DFT results

wurtzite beryllium monoxide (P6_3mc, No. 186), fluorine-vacancy pair (FO–VO), charge -1, atom: Be with 2 O at 1.80 Å and 4 Be at 2.11 to 2.21 Å, 1.1 Å from the defect by r2SCAN ΔSCF (remark: such values missed their lab check, which had only other elements; functionals differ on Be's initial-state shifts) → initial-state component of the beryllium 1s XPS chemical shift, referenced to the defect-free host -1.84 eV, final-state contribution to the Be 1s core-level shift relative to the perfect crystal -1.43 eV